Simulation summary

## wurtzite GaN, interstitial palladium atom
HSE06 results
remark: a lower state may be missing; a further charge may be stable; this method missed its lab check
highest stable charge q: 2 e
lowest value of q among the stable charge states: 0.00 e